Li6O(PO4)Cl (space group F-43m) by DFT-r2SCAN -> bulk modulus 66 GPa
Tl2Ni2US4 (space group C2/m) by DFT-r2SCAN -> site moments (Ni) 0.79 μB, site moments (U) -1.80 μB
C24H34N2O12 (space group P-1) by r2SCAN+rVV10 -> mean Bader basin volume (C) 9.7 Å³, mean Bader basin volume (H) 4.6 Å³, mean Bader basin volume (O) 17.3 Å³, mean Bader basin volume (N) 12.9 Å³
K4CuZn3F12 (space group Im-3m) by DFT-r2SCAN -> distance to the next valence band of its spin 0.59 eV